Calculations on SrPtCuGa2 (space group P4/nmm) (+1.5% biaxial strain in the (001) plane, other dimensions held) with PBEsol yield a total energy per atom referenced to zero strain of 4.797 meV atom⁻¹ and an average of the two in-plane principal stresses (tension taken as positive) of 2.595 GPa.
With MACE-MPA-0 (machine-learned potential), we obtain for Al₄CdAs₂P₂S (space group Pm, no. 6) (+0.75% biaxial strain in the (001) plane) a total energy per atom referenced to zero strain of 1.220 meV atom⁻¹ and an average of the two in-plane principal stresses (tension taken as positive) of 1.141 GPa.